Computed values

Within DFT-HSE06, the (100) Sc3SiN surface [P4/mbm] (t_film = 9.1 Å) is found to have a WF of 2.40 eV.

The (101) surface of Y5Ru4Ni [P4/mmm] (6.6 Å film) was studied in DFT-PBEsol, where its WF equals 3.51 eV.

Within HISS+SOC, the (110) TaCuZn2 surface [P4mm] (t_film = 4.0 Å) is found to have a WF of 4.03 eV.

the (100) In3AsSb2 surface [C2/m] (t_film = 9.1 Å) was studied in DFT-PBEsol, where its WF equals 4.32 eV.

Within HSE03, the (001) TiNiSi-type YPdAl surface (t_film = 11.5 Å) is found to have a WF of 3.24 eV.

The (110) surface of TaRhAl2 [P4/mmm] (12.4 Å film) was studied in DFT-HSE06, where its WF equals 4.41 eV.

the (100) HfSnSe2Te2 surface [C2/m] (t_film = 12.5 Å) was studied in TM, where its WF equals 5.41 eV.

the (10-10) triiron aluminide surface [P63/mmc] (t_film = 8.8 Å) was studied in DFT-PBEsol, where its WF equals 4.65 eV.

the (0001) La2Pd6Zn surface [P-3m1] (t_film = 11.7 Å) was studied in r²SCAN+SOC, where its WF equals 4.43 eV.

Within r²SCAN+SOC, the (100) SrAu5Zn surface [I-4m2] (t_film = 7.1 Å) is found to have a WF of 4.50 eV.

the (100) HfMn2P2 surface [I4/mmm] (t_film = 5.7 Å) was studied in DFT-HSE06, where its WF equals 4.12 eV.

Within DFT-PBEsol, the (110) V2AuS4 surface [Imm2] (t_film = 6.1 Å) is found to have a WF of 5.01 eV.

Within rMS-RPBEl, the (100) LaSc2Ga2 surface [I4/mmm] (t_film = 4.4 Å) is found to have a WF of 2.55 eV.

A two-dimensional crystal of Mo2Se3Te [Pm] (2L) was studied in r²SCAN+rVV10 (remark: doubtful), where its WF equals 5.40 eV.

The (101) surface of PtIn4 [P4/nbm] (8.5 Å film) was studied in DFT-PBEsol, where its WF equals 4.23 eV.

The (11-20) surface of Ti2SnN [R3m] (9.2 Å film) was studied in MS-B86bl, where its WF equals 3.47 eV.

Within SG4, the (11-20) Ag4Cu3Al surface [R3m] (t_film = 5.6 Å) is found to have a WF of 4.13 eV.

Within DFT-PBEsol, the (11-20) YSc2S3 surface [P-3m1] (t_film = 7.4 Å) is found to have a WF of 3.04 eV.

The (0001) surface of Rh4NiSi2 [R-3m] (13.1 Å film) was studied in r²SCAN+rVV10, where its WF equals 4.49 eV.

A two-dimensional crystal of PtV2Te6 was studied in DFT-r2SCAN, where its WF equals 5.12 eV.

Within HSE12, the (110) In3Ga2Te5 surface [I4/mmm] (t_film = 6.1 Å) is found to have a WF of 4.50 eV.

Within DFT-PBEsol, the (001) surface of Ta11Ru [Immm] (20.6 Å film) is found to have a WF of 4.83 eV.

The (100) surface of NbNiGe [Pnma] (12.5 Å film) was studied in DFT-r2SCAN, where its WF equals 4.80 eV.

Within DFT-PBEsol, the (001) Pd8AuIn2 surface [Immm] (t_film = 18.0 Å) is found to have a WF of 4.82 eV.